First-principles data

B3LYP-D4/C-PCM gives the second transition state for Si–O bond cleavage in SiF3-OSi(OH)2F (SiO2 cluster model) by H3PO4 in aqueous solution (3 further explicit waters, etchant at 1 mol/L, associative path; at this point: Si-O forms) a silicon–oxygen separation along the bond to the leaving group of 1.677 angstrom, a modulus of the imaginary frequency ω_i of 75 cm-1, a length of the partially formed Si-O bond of 2.922 angstrom and an angle between the forming bond and the leaving-group bond of 71 deg. r2SCAN + one-dimensional multiphonon theory with HSE06 coupling predicts that the Bi–vacancy pair (Bi_Ge–V_Ge) in diamond-cubic germanium [Fd-3m] (net spin 1 μB at charge -2 and 0 μB at charge -3) (remark: depends on the cell's size; one charge would lose its carrier to a band; other routes probably dominate; such values missed their lab check badly, and real capture can be far faster) has a direct NMP electron capture cross section, 300 K, charge state -2 of 3.6e-19 cm². DFT-r2SCAN gives a Zn atom (bonded to 4 O; 2.57 Å from the defect) at interstitial H (charge -1; as a hydroxyl; nearest metals Zn at 2.3 Å, Zn at 2.6 Å, Zn at 2.6 Å, In at 2.7 Å and Zn at 2.9 Å) in non-crystalline InGaZnO4 formed by cooling at 3 kelvin per picosecond (remark: not checked against measurements; a learned potential made the glass; metals trap two of the electrons, and in HSE06 such forms are almost never as stable as charge +1; includes a lasting rearrangement of the glass; without the cell's charged background, about 0.2 eV higher per unit of positive charge; with the core hole its sign may differ) an initial-state contribution to the Zn 1s binding energy shift from the average over Zn atoms in the defect-free film of 0.07 eV and an initial-state contribution to the Zn 1s binding energy shift, referenced to the same atom with no defect present of 0.27 eV. HSE06-D3(BJ)//r2SCAN+rVV10 gives the reaction [C2F3O2]* + Ru(EtCp)2 → EtCp* + [C2F3O2]Ru(EtCp) (Ru(EtCp)2 = bis(ethylcyclopentadienyl)ruthenium) at a full inhibitor layer of CF3COOH (bound by CF3COOH + OH* → C2O2F3* + H2O; 3.4 per nm²), less one molecule per cell, on non-crystalline SiO2 with 4.1 surface OH groups per square nanometer (1.45 nm² cell) (remark: not checked against measurements; one patch of a glass that a learned potential made; the by-product is still bonded; the slab has a lower form) a ΔE (separated reactants → intermediate with by-product still attached) of 1.75 eV. ωB97X-D3(BJ) gives gaseous CCl3O⁺ (singlet, in loosely held pieces, cation of: trichloromethoxy radical) a zero-point energy of 0.312 eV, a lowest harmonic vibrational frequency of 43 cm-1 and a highest harmonic frequency of 2374 cm-1. one-shot HSE06 on r2SCAN+rVV10 orbitals and geometries predicts that a free-standing (111) film of 3 cation layers cut from polar orthorhombic (Pca21) HfO2 (polar axis c, with 4 H2O taken up on each face per 45 Å² cell) (remark: not checked against measurements) has an E(parent bulk) − E(monoclinic P21/c bulk) of 71.9 meV per cation. ωB97M-V//ωB97X-D3(BJ) gives the gas-phase dissociative ionization e⁻ + InMe(OAc) → In(OAc) + CH3⁺ + 2 e⁻ (remark: not checked against measurements) a minimum energy thermochemically required for the reaction at 0 K of 10.49 eV. HSE06-D3(BJ) predicts that the band of the bend of NH bonded to three Al (the highest in wavenumber of 3 such; one mode per cell) at the reacting site after the step N-H* + HfCl4 → N-HfCl3* + HCl on (10-10) surface of AlN with one NH2 group bonded to each outermost aluminum and one hydrogen atom to each outermost nitrogen (0.9 nm² cell) (remark: the product may have lower forms) has a harmonic vibrational frequency of 1100 cm-1. LAK on r2SCAN geometries predicts that an O atom (bonded to 1 In and 2 Ga; 2.95 Å from the defect) at an O vacancy (charge +2; the missing O was bonded to 3 Ga; nearest metals Ga at 2.0 Å, Ga at 2.2 Å, Ga at 2.3 Å, Ga at 3.2 Å and Ga at 3.9 Å) in amorphous oxide of In and Ga in the atomic ratio 1:5 (remark: such values missed their lab check; a learned potential made the glass) has an electric quadrupole coupling constant C_Q of the O-17 nucleus of 4.93 MHz. HISS predicts that a silicon dangling bond back-bonded to three carbon atoms near the interface of Al2O3 with the (0001) face of 4H-SiC (0.9 Å into the 4H-SiC from interface 1, the Si face, (0001), of 4H-SiC against Al2O3, total charge +1, reaction: Si-H + H on an anion → bare Si + H2) (remark: one path at one site in one model; the H2 is bound to the site; the same calculation in HSE06 missed its lab check) has an energy of the initial state relative to the neutral dangling bond alone, H2 in the gas and a hole at the valence edge of 4H-SiC of -3.14 eV. r2SCAN molecular dynamics predicts that the recoil ejection of F from the surface of Si(100)(2×1) with H–Si–Si–H dimers after taking up 0.8 × 10¹⁴ HF/cm² (kick along the outward normal to the F atom, which has 1 F-Si bond to the surface and is outermost, 1.18 nm² cell at 0 K, one trajectory after a recoil of 7.33 eV) has an atomic-sphere magnetic moment of the F at t = 6.47 fs of 0.00 Bohr magnetons, an atomic-sphere magnetic moment of the F at t = 13.98 fs of 0.00 Bohr magnetons, an atomic-sphere magnetic moment of the F at t = 22.8 fs of 0.00 Bohr magnetons, an atomic-sphere magnetic moment of the F at t = 33.3 fs of 0.39 Bohr magnetons, an atomic-sphere magnetic moment of the F at t = 45.3 fs of 0.47 Bohr magnetons and an atomic-sphere magnetic moment of the F at t = 60.3 fs of 0.50 Bohr magnetons. HSE06 on r2SCAN geometries predicts that a Ga atom (bonded to 4 O; 3.96 Å from the defect) (the lower in coupling of 2 such) at an O vacancy holding two H (charge 0; as two H on metals; the missing O was bonded to 3 In and 1 Zn; nearest metals In at 2.1 Å, Zn at 2.3 Å, In at 2.5 Å, In at 2.6 Å and Zn at 3.4 Å) in amorphous In-Ga-Zn-O (In:Ga:Zn = 1:1:2) (remark: such values missed their lab check; a learned potential made the glass; includes a lasting rearrangement of the glass) has a ⁷¹Ga QCC (C_Q) of -15.9 MHz.